Computed values

crystal & system & functional & remark & mean length of the stretching bonds [Å] \\
\hline
a-SiO2 terminated by OH at an areal density of 4.1 nm⁻² & band of the symmetric C-H stretch of CH2 bonded to C and N (2 modes per cell) at the reacting site after the step O-H* + SiMe3(NEt2) → O-SiMe2(NEt2)* + CH4, in-plane cell area of 1.5 nm² & rev-vdW-DF2 & one small patch, and a learned potential made the glass; the product may have lower forms & 1.106 \\